Calculations on tetragonal MgPt2V (P4/mmm, No. 123) with r²SCAN yield a formation energy of -0.75 eV per atom. Calculations on tetragonal F3Li3MnO (P4/nmm, No. 129) with derived from harmonic phonons (r2SCAN+U, with PBEsol+U's Born charges) yield a harmonic heat capacity per volume at 298 K by r2SCAN+U of 3.79 MJ/(m³·K). Calculations on tetragonal CoNiP (P4/nmm, No. 129) with r²SCAN yield a formation energy of -0.47 eV per atom. With r²SCAN, we obtain for α-AlF3 (R-3c) a share of the lattice thermal conductivity that is tunnelling between modes at 300 K by the Boltzmann equation in r2SCAN of 3 %, a ratio of the lattice thermal conductivity in r2SCAN at 300 K in the best direction to that in the worst of 1.4, a lattice thermal conductivity in r2SCAN at 300 K in the worst direction of 18.18 W/(m K), a mean width of the phonons, as a share of their frequency, in r2SCAN at 300 K of 1.0 %, a lattice thermal conductivity in its best direction at 300 K by the Boltzmann equation in r2SCAN of 25.54 W/(m K) and a free path beyond which half of the heat is carried at 300 K by the Boltzmann equation in r2SCAN of 12.6 nm. With r2SCAN+rVV10, we obtain for a neutral In vacancy in tetragonal InSb2Zr5 (I4/mcm, No. 140) a change of the net moment by a vacancy of 1.3 μB. With r²SCAN, we obtain for hexagonal C2CrLu (P63/mmc, No. 194) a density of 9.27 g/cm³, an energy above competing phases of 6 meV/atom, a cohesive energy of 6.09 eV/atom and a states at Fermi level of 0.36 per eV per atom. With r2SCAN+rVV10, we obtain for alpha-V2O5 (Pmmn) a mean electron effective mass of 2.93 electron masses. Calculations on NiAs-type NiPb with PBEsol, quasi-harmonic to first order yield a mean linear thermal expansion at 300 K by PBEsol of 14.4 10⁻⁶/K, a mean linear thermal expansion from 300 to 1000 K by PBEsol of 14.9 10⁻⁶/K, a mean Grüneisen parameter at 300 K by PBEsol of 2.01 and a thermal pressure coefficient at 300 K by PBEsol of 4.43 MPa/K. Calculations on LiZn2Cl5 (P21) with r2SCAN+rVV10 yield a density of 2.81 g/cm³, an energy above competing phases of 27 meV/atom and a cohesive energy of 3.02 eV/atom. With LDA, we obtain for orthorhombic Cd2Rb (Imma, No. 74) a net magnetic moment of 0.00 μB per atom. With r²SCAN, we obtain for Th2AgSi3 (P-6m2) a formation energy of -0.62 eV per atom. Calculations on hexagonal BCaNaO3 (P-62m, No. 189) with r²SCAN yield a volume of 12.5 Å³ per atom. Calculations on KCuZrTe3 (Cmcm) with HSE06+D3 yield a density of 5.94 g/cm³. With HSE06, we obtain for Ba2ZnN2 (I4/mmm) an assured complexity factor of the holes in HSE06 of 1.1, an assured density-of-states mass of the holes in HSE06 of 0.86 mₑ, a least vertical distance from the electrons' band to the next, near its edge, in HSE06, up to 5 eV of 1.34 eV, a mean mass of the heavier carrier in HSE06 of 0.83 mₑ and a contrast between the electrons' and the holes' directions in HSE06 of 11.1. With r²SCAN, we obtain for CaMgAg (P-62m) a computed band gap of 0.00 eV. With r2SCAN with independent particles and r2SCAN's gap, we obtain for trigonal BaCdHSb (P-3m1, No. 164) an electronic permittivity by independent particles of 10.53 and a spread of the onset of absorption between polarisations of 0.32 eV. Calculations on rhombohedral HN3Sc4 (R-3m, No. 166) with r²SCAN yield a density of 4.01 g/cm³, a cohesive energy of 5.83 eV/atom and a states at Fermi level of 0.187 per eV per atom. Calculations on RbSnAs (P63mc) (gap: own, wavelength: 589, thickness: 500) with r2SCAN with independent particles and r2SCAN's gap yield an electronic permittivity by independent particles of 9.62. With r²SCAN, we obtain for Bi2ThO4Te (P4/mmm) a shear modulus of 37 GPa and a Young's modulus of 99 GPa. Calculations on rhombohedral B4CScTa2 (R-3m, No. 166) with PBEsol yield a computed band gap of 0.00 eV. With r²SCAN, we obtain for rhombohedral Hg17La2 (R-3m, No. 166) a volume of 26.1 Å³ per atom. With r2SCAN+rVV10, we obtain for orthorhombic potassium trifluoroberyllate (Cmc21, No. 36) a lowest optical vibration at Γ of 50 cm⁻¹ and a highest vibration at Γ, with the longitudinal shift of 1030 cm⁻¹. Calculations on cubic Li2MgPd (Fm-3m, No. 225) with r2SCAN, from the optical spectrum yield a plasma energy of the free electrons of 6.78 eV. With r²SCAN, we obtain for ThSi2 (P6/mmm) a logarithmic mean energy of the phonons that couple in r2SCAN of 20.0 meV, a London penetration depth without defects in r2SCAN of 43 nm, a coherence length without defects in r2SCAN of 1414 nm and a product of λ and the phonons' mean square energy in r2SCAN of 360 meV².